Simulation summary

1. inward diffusion of C at the Ni-terminated δ-Ni₂Si(100) surface, with b < a < c, C loading of 1.9 atoms/nm², from the most stable site in the first 2.15 Å beneath the surface to the most stable site 2.15–4.3 Å beneath it: r²SCAN+rVV10 + harmonic transition-state theory on rescaled rev-vdW-DF2 geometries and vibrations (remark: not checked against measurements; the saddle leads to a state with a displaced host atom) log₁₀[k(200 °C)/s⁻¹] -5.4, log₁₀[k(300 °C)/s⁻¹] -2.3, log₁₀[k(400 °C)/s⁻¹] 0.0
2. amorphous SiBCN containing 8 atomic percent hydrogen (modeled as Si₂₈B₂₄N₅₄C₈H₁₀), reaction Si-N + CH3OH → Si-OCH3 + H-N of one molecule with one Si-N bond, one 1.84 Å bond screened for low saddle-point and product energies, nearest neighbours 4 N for the attacked Si and 3 Si for the leaving N, whose remaining bonds lie 108° and 129° from this one: transition-state theory on r²SCAN+rVV10 (remark: not checked against measurements; the glass is a bond-switching model; this glass's gap and easiest reactions may be those of defects; may be several orders of magnitude too high; no tunnelling or back reaction) intrinsic rate constant at 25 °C with the molecule in place at the bond (log10 of the value in s⁻¹) 5.9, log₁₀ of the pseudo-first-order rate constant per bond in s⁻¹, in equilibrium with gas at 1 bar and 25 °C 5.9
3. Hf₂Si₂O₅N₂ (amorphous), reaction Si-O + HCl → Si-Cl + H-O of one molecule with one Si-O bond, at one 1.6 Å bond picked for a low transition state and for a low product, with the attacked Si bonded to 3 O and 1 N, and the leaving O to 1 Si and 1 Hf at an angle of 137° to the bond: transition-state theory on r²SCAN+rVV10 (remark: not checked against measurements; a learned potential made the glass; the search is unsure in glasses with a metal; includes the molecule's move from another atom, where it may react more easily; the attacked bond doesn't fully break; a higher saddle may lie on the way; no tunnelling or back reaction) intrinsic rate constant at 400 °C with the molecule in place at the bond (log10 of the value in s⁻¹) 9.5, intrinsic rate constant at 900 °C with the molecule in place at the bond (log10 of the value in s⁻¹) 10.6
4. bulkward diffusion of Si at ε-TaN(101̄1) (N termination), Si coverage 1.2 nm⁻², inward, lowest-energy surface site → lowest-energy site at 2.15–4.3 Å depth: BEEF-vdW + harmonic transition-state theory on rescaled rev-vdW-DF2 geometries and vibrations (remark: not checked against measurements; the saddle leads to a state with a displaced host atom) log₁₀[k(200 °C)/s⁻¹] -75.7, log₁₀[k(300 °C)/s⁻¹] -60.3, log₁₀[k(400 °C)/s⁻¹] -49.6
5. HfSiO₄ (amorphous), reaction Hf-O + CH3OH → Hf-OCH3 + H-O of one molecule with one Hf-O bond, scission of one 1.87 Å bond chosen for its low-energy product, with 6 O around the attacked hafnium and 2 Hf subtending 149° at the leaving oxygen: transition-state theory on r²SCAN+rVV10 (remark: not checked against measurements; a learned potential made the glass; other bonds change too; the search is unsure in glasses with a metal; the attacked bond doesn't fully break; no tunnelling or back reaction) intrinsic rate constant at 400 °C with the molecule in place at the bond (log10 of the value in s⁻¹) 11.2, log₁₀ of the pseudo-first-order rate constant per bond in s⁻¹, in equilibrium with gas at 1 bar and 400 °C 3.9, intrinsic rate constant at 900 °C with the molecule in place at the bond (log10 of the value in s⁻¹) 12.1, log₁₀ of the pseudo-first-order rate constant per bond in s⁻¹, in equilibrium with gas at 1 bar and 900 °C 3.7
6. outward hopping of N at the Al termination of Al₃Ti(110), adsorbed nitrogen at 5.7 atoms per nm² (4 per cell), only the most loosely bound atom below the surface, moving from its most favorable site between 2.15 and 5 Å deep to the most favorable one at most 2.15 Å deep: RPBE + harmonic transition-state theory on rescaled rev-vdW-DF2 geometries and vibrations (remark: not checked against measurements; a lower route may have been missed) log₁₀[k(200 °C)/s⁻¹] 4.1, log₁₀[k(300 °C)/s⁻¹] 5.6, log₁₀[k(400 °C)/s⁻¹] 6.7
7. MgSiO₃ (amorphous), reaction Mg-O + NH3 → Mg-NH2 + H-O of one molecule with one Mg-O bond, at a representative 1.96 Å Mg–O bond, with the attacked Mg coordinated by 4 O, and the leaving O by 1 Si and 3 Mg at 90°, 95° and 156° to that bond: transition-state theory on r²SCAN+rVV10 (remark: not checked against measurements; a learned potential made the glass; other bonds change too; may be several orders of magnitude too high; the search is unsure in glasses with a metal; the attacked bond doesn't fully break; no tunnelling or back reaction) intrinsic rate constant at 25 °C with the molecule in place at the bond (log10 of the value in s⁻¹) -8.6, log₁₀ of the pseudo-first-order rate constant per bond in s⁻¹, in equilibrium with gas at 1 bar and 25 °C -31.3
8. Na₂Si₂O₅ (amorphous), reaction Na-O + NH3 → Na-NH2 + H-O of one molecule with one Na-O bond, at a representative 2.24 Å Na–O bond, with the attacked Na coordinated by 5 O, and the leaving O by 1 Si and 3 Na at 86°, 116° and 120° to that bond: transition-state theory on r²SCAN+rVV10 (remark: not checked against measurements; a learned potential made the glass; other bonds change too; may be several orders of magnitude too high; the search is unsure in glasses with a metal; the attacked bond doesn't fully break; a higher saddle may lie on the way; no tunnelling or back reaction) intrinsic rate constant at 25 °C with the molecule in place at the bond (log10 of the value in s⁻¹) -12.5
9. inward diffusion of N at the Cu(110) surface, 1.8 N atoms/nm², from its most stable site up to 2.15 Å deep to that 2.15 to 4.3 Å deep: BEEF-vdW + harmonic transition-state theory on rescaled rev-vdW-DF2 geometries and vibrations (remark: the same calculation in rev-vdW-DF2 missed its lab check; a host atom moved far off its site; a whole plane shifted sideways, so it may depend on the slab's size) log₁₀[k(200 °C)/s⁻¹] 1.9, log₁₀[k(300 °C)/s⁻¹] 3.8, log₁₀[k(400 °C)/s⁻¹] 5.1
10. Zn₂SiO₄ (amorphous), reaction Si-O + H2 → Si-H + H-O of one molecule with one Si-O bond, scission of one typical 1.6 Å bond, first shell of attacked Si: 4 O, of departing O: 1 Si + 2 Zn, O-centered angles involving this bond 96° and 149°: transition-state theory on r²SCAN+rVV10 (remark: not checked against measurements; a learned potential made the glass; other bonds change too; the search is unsure in glasses with a metal; reducing the cations instead may be far more favourable; the attacked bond doesn't fully break; no tunnelling or back reaction) intrinsic rate constant at 400 °C with the molecule in place at the bond (log10 of the value in s⁻¹) 0.1, log₁₀ of the pseudo-first-order rate constant per bond in s⁻¹, in equilibrium with gas at 1 bar and 400 °C -6.9, intrinsic rate constant at 900 °C with the molecule in place at the bond (log10 of the value in s⁻¹) 5.2, log₁₀ of the pseudo-first-order rate constant per bond in s⁻¹, in equilibrium with gas at 1 bar and 900 °C -1.1
11. inward transport of atomic carbon at the ZrSi₂ (021) facet terminated by silicon, axis convention c < a < b, 1.6 atoms/nm² of C, most stable adsorption site to most stable site at depth ≤ 2.58 Å: BEEF-vdW + harmonic transition-state theory on rescaled rev-vdW-DF2 geometries and vibrations (remark: not checked against measurements) log₁₀[k(200 °C)/s⁻¹] -4.7, log₁₀[k(300 °C)/s⁻¹] -1.6, log₁₀[k(400 °C)/s⁻¹] 0.5
12. H diffusion into the Ru(101̄0) surface, weakest-bound H, 10.1/nm² coverage (7 per cell), rest still adsorbed on the surface, transfer from the most stable site 0–2.15 Å deep to the most stable site 2.15–4.3 Å deep, no tunneling correction: RPBE + harmonic transition-state theory on rescaled rev-vdW-DF2 geometries and vibrations (remark: not checked against measurements; the saddle leads to a state with another adatom moved) log₁₀[k(200 °C)/s⁻¹] 5.6, log₁₀[k(300 °C)/s⁻¹] 6.9, log₁₀[k(400 °C)/s⁻¹] 7.8
13. outward hopping of atomic F at the W(100) facet, 1.2 at./nm² of F, subsurface-to-surface migration between the most stable sites, starting depth up to 2.15 Å: BEEF-vdW + harmonic transition-state theory on rescaled rev-vdW-DF2 geometries and vibrations (remark: not checked against measurements) log₁₀[k(200 °C)/s⁻¹] 8.2, log₁₀[k(300 °C)/s⁻¹] 8.8, log₁₀[k(400 °C)/s⁻¹] 9.3
14. GeO₂ (amorphous), reaction Ge-O + CH3OH → Ge-OCH3 + H-O of one molecule with one Ge-O bond, site selected as typical, Ge–O distance 1.74 Å, first shell of 4 O for the attacked Ge and 2 Ge for the leaving O, Ge–O–Ge = 126°: transition-state theory on r²SCAN+rVV10 (remark: not checked against measurements; a learned potential made the glass; other bonds change too; may be several orders of magnitude too high; the highest of 2 saddles; includes the molecule's move from another atom, where it may react more easily; no tunnelling or back reaction) intrinsic rate constant at 25 °C with the molecule in place at the bond (log10 of the value in s⁻¹) -9.0
15. S out-diffusion at the Al-terminated γ-TiAl(110) surface, indices of the four-atom cell, 1.5 S atoms/nm², from its most stable site 2.15 to 5 Å deep to that up to 2.15 Å deep: r²SCAN+rVV10 + harmonic transition-state theory on rescaled rev-vdW-DF2 geometries and vibrations (remark: not checked against measurements; the slab may have a lower magnetic state; metastable, as a structure with a displaced host atom lies lower) log₁₀[k(200 °C)/s⁻¹] -6.6, log₁₀[k(300 °C)/s⁻¹] -3.2, log₁₀[k(400 °C)/s⁻¹] -0.8
16. outward migration of oxygen at the Si/Ti-terminated (210) surface of TiSi, axes b < c < a, the most weakly bound atom of an adsorbed layer of 10.3 O atoms/nm² (10 per cell), with the others left on the surface, from its most stable site 2.15 to 4.3 Å deep to that up to 2.15 Å deep: rev-vdW-DF2 + harmonic transition-state theory (remark: not checked against measurements) log₁₀[k(200 °C)/s⁻¹] 5.5, log₁₀[k(300 °C)/s⁻¹] 6.7, log₁₀[k(400 °C)/s⁻¹] 7.6
17. inward diffusive transport of F at the mixed Ni–Si termination of NiSi(111), b < a < c, F coverage 1.3 nm⁻², from the lowest-energy adsorption site to the lowest-energy site at depth ≤ 2.15 Å: rev-vdW-DF2 + harmonic transition-state theory (remark: not checked against measurements; a whole plane shifted sideways, so it may depend on the slab's size; the saddle leads to a state with a displaced host atom) log₁₀[k(200 °C)/s⁻¹] -25.9, log₁₀[k(300 °C)/s⁻¹] -19.1, log₁₀[k(400 °C)/s⁻¹] -14.2
18. outward diffusion of H at the ferromagnetic Ni(111) surface, the most weakly bound atom of an adsorbed layer of 14.7 H atoms/nm² (7 per cell), with the others left on the surface, from its most stable site up to 2.15 Å deep to that on the surface, no tunneling: rev-vdW-DF2 + harmonic transition-state theory (remark: not checked against measurements; the saddle leads to a state with another adatom moved) log₁₀[k(200 °C)/s⁻¹] 10.2, log₁₀[k(300 °C)/s⁻¹] 10.7, log₁₀[k(400 °C)/s⁻¹] 11.0
19. outward migration of carbon at the Al/Ru-terminated (110) surface of RuAl, 1.3 C atoms/nm², from the lowest-energy site at a depth of 2.15–4.3 Å to the lowest-energy site within 2.15 Å below the surface: BEEF-vdW + harmonic transition-state theory on rescaled rev-vdW-DF2 geometries and vibrations (remark: not checked against measurements) log₁₀[k(200 °C)/s⁻¹] -0.3, log₁₀[k(300 °C)/s⁻¹] 2.1, log₁₀[k(400 °C)/s⁻¹] 3.7
20. amorphous In2O3, reaction In-O + H2S → In-SH + H-O of one molecule with one In-O bond, at one 2.1 Å bond picked as typical, with the attacked In bonded to 5 O, and the leaving O to 4 In at angles of 99°, 106° and 126° to the bond: transition-state theory on r²SCAN+rVV10 (remark: not checked against measurements; a learned potential made the glass; other bonds change too; may be several orders of magnitude too high; the search is unsure in glasses with a metal; no tunnelling or back reaction) intrinsic rate constant at 25 °C with the molecule in place at the bond (log10 of the value in s⁻¹) 10.9
21. inward diffusion of O at the Al/Rh-terminated RhAl(110) surface, 1.3 O atoms/nm², from its most stable site on the surface to that up to 2.15 Å deep: r²SCAN+rVV10 + harmonic transition-state theory on rescaled rev-vdW-DF2 geometries and vibrations (remark: not checked against measurements) log₁₀[k(200 °C)/s⁻¹] -26.5, log₁₀[k(300 °C)/s⁻¹] -19.7, log₁₀[k(400 °C)/s⁻¹] -14.9
22. inward diffusion of H at the Si/Ti-terminated Ti5Si3(0001) surface, the most weakly bound atom of an adsorbed layer of 10.4 H atoms/nm² (5 per cell), with the others left on the surface, from its most stable site up to 2.15 Å deep to that 2.15 to 4.3 Å deep, no tunneling: rev-vdW-DF2 + harmonic transition-state theory (remark: not checked against measurements) log₁₀[k(200 °C)/s⁻¹] 9.0, log₁₀[k(300 °C)/s⁻¹] 9.7, log₁₀[k(400 °C)/s⁻¹] 10.2
23. inward transport of atomic chlorine at the TaSi₂ (101̄2) facet terminated by silicon, 1.0 Cl atoms per nm², from the lowest-energy adsorption site to the lowest-energy subsurface site at depth ≤ 2.15 Å: rev-vdW-DF2 + harmonic transition-state theory (remark: not checked against measurements; a host atom moved far off its site; the saddle leads to a state with a displaced host atom) log₁₀[k(200 °C)/s⁻¹] -60.0, log₁₀[k(300 °C)/s⁻¹] -47.3, log₁₀[k(400 °C)/s⁻¹] -38.5
24. O out-diffusion at the Si-terminated C49-TiSi₂(021) surface, axes a < c < b, the most weakly bound atom of an adsorbed layer of 4.9 O atoms/nm² (4 per cell), with the others left on the surface, from its most stable site 2.37 to 4.73 Å deep to that up to 2.37 Å deep: RPBE + harmonic transition-state theory on rescaled rev-vdW-DF2 geometries and vibrations (remark: not checked against measurements; the real surface would probably be partly covered by its own adatoms) log₁₀[k(200 °C)/s⁻¹] 7.1, log₁₀[k(300 °C)/s⁻¹] 8.1, log₁₀[k(400 °C)/s⁻¹] 8.9